Simulation summary

r2SCAN+D3(BJ) gives Hf3 Se5 Te3 Ti1 (No. 156) (+2.4% uniaxial strain parallel to [1-100]) a near-Fermi-level density of states (DOS, window half-width ≈ 0.4 eV) of 0.262 states/eV per atom, an elastic strain energy of 4.454 meV per atom and a uniaxial normal stress (compression negative) of 2.225 GPa. optB88-vdW predicts that Si2CP4 (Aea2) (+3.6% shear strain between [010] and [100]) has a near-Fermi-level density of states (DOS, window half-width ≈ 0.4 eV) of 0.135 states/eV per atom, an elastic strain energy of 0.297 meV per atom and a shearing stress of 0.127 GPa.